Crystal & Method & Remark & Result \\
\hline
a-Si$_{0.64}$Mg$_{0.36}$O$_{0.46}$N$_{0.79}$ & r²SCAN+rVV10 & a learned potential made the glass & harmonic heat capacity (100 K) 0.223 J/(g K); harmonic heat capacity (150 K) 0.391 J/(g K); harmonic heat capacity (200 K) 0.538 J/(g K); harmonic heat capacity (250 K) 0.661 J/(g K); harmonic heat capacity (300 K) 0.761 J/(g K); harmonic heat capacity (400 K) 0.906 J/(g K) \\
a-ZnO-In$_{2}$O$_{3}$-SnO$_{2}$-HfO$_{2}$ (28.6 mol% SnO$_{2}$, 25.1 mol% HfO$_{2}$ and 14.3 mol% In$_{2}$O$_{3}$, balance ZnO) & r²SCAN with HSE06's shift & a learned potential made the glass & refractive index at 633 nm 2.055 \\